DFT results

At the r2SCAN+D3(BJ) level, the (11-20) surface plane of TiP-type hafnium phosphide in P63/mmc (9.1 Å thick film) shows an average DOS within approximately ±0.2 eV of the Fermi level of 0.458 states/eV per atom. According to DFT (PBEsol), the (111) surface plane of diamond (carbon) (H-capped slab of thickness 16.4 Å) has a computed band gap Eg of 2.65 eV. Experimentally, bulk C (diamond, Fd-3m) has a band gap of 5.33 eV (298 K). At the DFT (r2SCAN) level, cubic magnesium oxide in F-43m shows a bulk modulus B of 126 GPa. Measurements on MgO (Fm-3m) find a bulk modulus of 160.3 GPa (isothermal). According to DFT (LDA), V_S (q = 0) (next to 3 Ti) in hexagonal niobium titanium sulfide (NbTiS4) in P-6m2 (24 atoms per supercell, pure elements as reference) (remark: doubtful: it includes the strain energy of another functional's geometry) has an energy of formation of 1.35 eV. At the DFT (PBEsol) level, WGe2 in I4/mmm shows a V/N of 14.9 A^3/atom. According to PET-OMAD-S (machine-learned potential), orthorhombic CTeW in Cmc21 (remark: doubtful: it includes the strain energy of another functional's geometry) has an enthalpy of formation of 0.55 eV/atom. According to DFT (PBEsol), the (010) surface plane of orthorhombic AsIn3Sb2 in Imm2 (20.3 Å thick film) has a surface formation energy of 0.45 J/m². According to rSCAN, the (11-20) surface of GaAlAsSb in R3m (10.5 Å film) has a computed lowest direct bandgap of 0.867 eV. According to DFT (PBE), Sb_Te (site 5 of 5) in monoclinic ordered Cd0.8Zn0.2Te in Cm (1/15 substitution) (remark: doubtful: it includes the strain energy of another functional's geometry) has a substitutional energy of 1.57 eV. At the PET-OMAD-S (machine-learned potential) level, the (10-10) surface of GaAl5N6 in P31m (4.7 Å film) shows a surface formation energy of 2.42 J/m². According to DFT (PBEsol), the (100) surface of PtPdSi2 in Pmn21 (3.6 Å film) has an average DOS within approximately ±0.2 eV of the Fermi level of 0.637 states/eV per atom. According to HSE06@PBE, the (001) surface plane of rock-salt sodium bromide in Fm-3m (8.9 Å thick film) has a computed band gap Eg of 5.40 eV. In experiments on bulk NaBr (rock-salt, Fm-3m), the band gap is 7.5 eV (approximate).